Calculated properties

## BiSe [P21/c]
PBE+D3(BJ) results
DOS near E_F (about ±0.2 eV): 0.345 states/eV per atom
Hill-averaged shear modulus G_H: 11.56 GPa
Hill-averaged Young's modulus: 30.98 GPa
energy relative to the P-3m1 phase: 137.3 meV per atom
VRH Poisson's ratio: 0.340
longitudinal sound velocity v_l (polycrystalline): 2.430 km s⁻¹